Simulation summary

According to hybrid DFT (HSE06), the $\mathrm{Cu_{Zn}}$-$\mathrm{Na_{Zn}}$ complex in wurtzite ZnO (charge -1, spin 1/2, about Cs symmetry, nucleus: O with 3 Zn at 1.96 to 1.98 Å and 1 Cu at 1.99 Å, 1.99 Å from the atom with the most spin) has a ¹⁷O A-tensor eigenvalue of smallest magnitude of -0.29 MHz, a ¹⁷O principal hyperfine coupling constant (middle by magnitude) of 0.74 MHz, a largest-magnitude principal value of the ¹⁷O hyperfine tensor of -13.8 MHz and a core contribution to the ¹⁷O Fermi contact term of 3.35 MHz.